Simulation summary

Q: What does HSE06 give for ZnV4S8 [F-43m]?
A: The calculated smallest direct band-gap energy E_g,dir is 1.44 eV.

Task: estimate the r2SCAN result for Cr2Rh5 [C2/c].
Answer: Cr 3d orbital occupancy per atom 4.9, DOS-weighted average of E − E_F over occupied Cr 3d states -2.22 eV, Rh 4d orbital occupancy per atom 8.2 and DOS-weighted average of E − E_F over occupied Rh 4d states -3.14 eV

Task: estimate the r2SCAN result for AmCm(PO4)2 [I-4m2].
Answer: formation energy -3.06 eV atom⁻¹

Task: estimate the r2SCAN result for Pd8Cu [I4/mmm].
Answer: plasma frequency 5.95 eV, v_F,rms 3.72 ×10⁵ m/s, ρλ 6.55 ×10⁻¹⁶ Ω m², minimum plasma frequency 5.88 eV, Drude plasma energy (maximum over directions) 6.07 eV and ρ_0λ along the best axis 6.54 ×10⁻¹⁶ Ω m²

Q: What does r2SCAN give for ZrV2Mo [Immm]?
A: The density of states at the Fermi level is 1.04 per eV per atom.

Task: estimate the r2SCAN result for Hf3TiSn2C2 [P3m1].
Answer: D(E_F) with spin-orbit interaction 0.41 per eV per atom

Q: What does r2SCAN+U+rVV10 give for MgVBr4 [P2/m]?
A: The V 3d orbital occupancy per atom is 3.7, the VBM-referenced center of mass of the occupied V 3d partial DOS is -0.73 eV, the Br 4p orbital occupancy per atom is 5.6 and the VBM-referenced center of mass of the occupied Br 4p partial DOS is -3.03 eV.

Task: estimate the r2SCAN result for La2FeNiSi4 [Amm2].
Answer: modulus of elasticity in shear 69.3 GPa, tensile modulus 170 GPa, Poisson's coefficient ν 0.23, calculated density 5.72 g/cm3, incompressibility K 104 GPa and universal anisotropy index A^U 0.21